formula & symmetry & method & volume per atom [Å^3/atom] \\
\hline
calcium titanium tin oxide (Ca$_{2}$TiSnO$_{6}$) & P4/mmm, No. 123 & MACE-MPA-0 (machine-learned potential) & 12.6 \\